[DFT-HSE06] ordered Cd0.5Hg0.5In4Sb4Se (Cm) (remark: doubtful: it includes the strain energy of another functional's geometry): ΔE_mix vs. R3m CdIn4Sb4Se and R3m HgIn4Sb4Se = -0.712 meV per atom